First-principles data

Calculations on the reaction AlCpI2* → AlCpI* + I* on Al-terminated NiAl(100) with RPBE//rev-vdW-DF2 (remark: this method puts whole depositions too far uphill; an adsorbate's ring lies on the surface, and has nearly left its metal) yield a reaction energy (each species adsorbed separately) of -0.31 eV.

Calculations on the reaction Sb(CH3)3(g) → Sb(CH3)2* + CH3* (dissociative adsorption) at the two atoms of one dimer (bare As and bare As) on clean GaAs(001)(2×4)-β2 (topmost dimer, cell area 2.55 nm²) with r²SCAN+rVV10 (remark: not checked against measurements) yield a reaction energy (from the separated reactants to the product) of 0.85 eV and a reaction energy (from the separated reactants to the product, at the best site found) of -0.52 eV.